Computed values

DFT-PBE predicts that Pb2SeS [P4/mmm, tetragonal] (uniaxial strain ∥ [001]: +0.8%) has an average strain perpendicular to the loading direction of -0.089 %.
DFT-PBE gives TaNb2TiCo8 [P3m1, trigonal] (uniaxial strain ∥ [0001]: +1%) a calculated E_gap of 0.0 eV.
Stillinger-Weber (force field) predicts that Zn7SSe6 [Imm2, orthorhombic] (uniaxial strain ∥ [100]: +1.2%) has a volume of 22 Å^3/atom.
GFN1-xTB (tight binding) gives SnMo3S8 [P-6m2, hexagonal] (remark: doubtful: it relaxed to a cell whose proportions differ from the given one's by over 8%) a shear modulus (VRH average) of 20.11 GPa, a VRH-averaged elastic modulus E of 54.53 GPa, a single-crystal elastic constant C11 of 163.6 GPa, a single-crystal elastic constant C12 of 46.88 GPa and a single-crystal elastic constant C13 of 18.01 GPa.
DFT-PBE predicts that Ba2SnPbO6 [P4/mmm, tetragonal] (P4/mmm ordered phase, 67% dissimilar pairs) has a volume of 16 Å^3/atom.
MACE-MPA-0 (machine-learned potential) gives wurtzite magnesium telluride (uniaxial strain ∥ [0001]: +0.8%) an energy difference ΔE with respect to the unstrained lattice of 0.352 meV per atom and a σ (uniaxial, tension positive) of 0.411 GPa.
DFT-PBE gives copper monoxide [P42/mmc, tetragonal] (at p = 2 GPa) a unit-cell edge length a of 2.939 angstrom, a cell length c of 5.173 angstrom, a density of 5.912 g cm⁻³, a nearest-neighbor distance averaged over all atoms of 1.958 angstrom, a minimum first-shell distance around O of 1.958 angstrom and a longest O bond length in the first coordination shell of 1.958 angstrom. In experiments on CuO (C2/c) at ambient pressure, the density is 6.45 g/cm³ (298 K).
DFT (r2SCAN) gives Ti2CN [R-3m, rhombohedral] an electronic density of states near the Fermi level (within about 0.2 eV) of 0.325 states/eV per atom and a ⟨vF⟩ of 6.087 10⁵ m/s.